Calculations on the niobium tin sulfide NbSn2S6 [No. 12] with rev-vdW-DF2 yield a heat of formation of -0.68 eV per atom.
With PBEsol, we obtain for Hf6IrCo intermetallic [No. 139] a heat of formation of -0.34 eV per atom.
Calculations on La4Os4AlGa intermetallic [No. 5] with HSE06 yield a heat of formation of -0.26 eV per atom.
Calculations on Cu2Ga2SSe3 [P1] with PBEsol yield a heat of formation of -0.49 eV per atom.
Calculations on La4SbS7 [No. 115] with HSE06 yield a heat of formation of -1.89 eV per atom.
Calculations on Ba2SnOS3 [No. 71] with rSCAN (remark: doubtful: it includes the strain energy of another functional's geometry) yield a heat of formation of -1.84 eV per atom.
Calculations on CaMgSb2 [I4/mmm] with r2SCAN yield a heat of formation of -0.77 eV per atom.
Calculations on NaLaTi2O6 [P4/mmm] with r2SCAN yield a heat of formation of -3.38 eV per atom.
With r2SCAN, we obtain for Cr2RuPt intermetallic [No. 47] a heat of formation of 0.11 eV per atom.
With PET-OMat-S (machine-learned potential), we obtain for Ti3MoAlCo intermetallic [No. 38] a heat of formation of -0.30 eV per atom.
With RPA@r2SCAN, we obtain for the lithium yttrium titanium oxide LiYTi2O6 [No. 146] a heat of formation of -3.24 eV per atom.
Calculations on NbWCo9Cu intermetallic [No. 160] with HSE06 (remark: doubtful: the cell isn't fully relaxed) yield a heat of formation of 0.09 eV per atom.
Calculations on ordered SnAs0.25P0.75 [No. 221] with HSE06 (remark: doubtful: it includes the strain energy of another functional's geometry) yield a heat of formation of 0.04 eV per atom.
Calculations on C17H10N5O8S4 [P-1] with rVV10 yield a heat of formation of -0.19 eV per atom.
Calculations on In2Ga2P3As [No. 160] with PBEsol yield a heat of formation of -0.27 eV per atom.
Calculations on the lanthanum silver antimonide LaAg3Sb2 [No. 164] with SOGGA yield a heat of formation of -0.44 eV per atom.